formula & symmetry & method & energy of mixing from Al2O3 and Ga2O3 in the C2/m structure [meV/atom] \\
\hline
ordered Al$_{1.5}$Ga$_{0.5}$O$_{3}$ & Cm & DFT (PBEsol) & -3.296 \\
beta-AlGaO$_{3}$ & - & PET-OMAD-S+D3(BJ) (machine-learned potential) & -16.07 \\
ordered Al$_{0.5}$Ga$_{1.5}$O$_{3}$ & Cm & PET-OMAD-S+D3(BJ) (machine-learned potential) & -4.637 \\